Simulation summary

Ba₂CoGa [R3m, rhombohedral], uniaxial strain ε = +1% along [112̄0] by DFT-r2SCAN → mean density of states in a window of roughly ±0.2 eV centred on E_F 1.190 states/eV per atom, strain energy 0.085 meV per atom, longitudinal stress in uniaxial tension (+) or compression (−) 0.109 GPa
ZrTa₂NbSi₂ [Cm, monoclinic] by DFT-PBEsol → ρ(300 K) 32.3 μΩ-cm
Ba4AsBr5 [Immm] by LAK (remark: doubtful: it includes the strain energy of another functional's geometry) → ΔH_f -2.34 eV atom⁻¹
FrRbKNaOBr₂ [Imm2, orthorhombic] by DFT (LDA) → volume 29.6 A^3/atom
TiCr₂ [Fd3̄m, cubic], under biaxial strain of -1.5% in the (001) plane by HSEsol → mean density of states in a window of roughly ±0.2 eV centred on E_F 0.329 states/eV per atom, strain energy 5.363 meV per atom, mean in-plane stress (negative in compression) -4.938 GPa
BaCa4Cd [P4/mmm], +3% biaxial strain in the (001) plane by DFT-r2SCAN → frequency of the lowest Γ-point optical mode (negative values denote imaginary frequencies) 39.94 cm⁻¹
Co₂AlSi₂ [P3̄m1, trigonal], (0001) plane strained biaxially by +3%, remaining dimensions unchanged by DFT-r2SCAN (remark: without LO-TO splitting) → highest Γ-point phonon frequency 423 cm⁻¹
CoNiCuAl₂ [P3m1, trigonal], applied [0001]–[11̄00] shear of +4.5% by HISS → computed band gap E_g 0.00 eV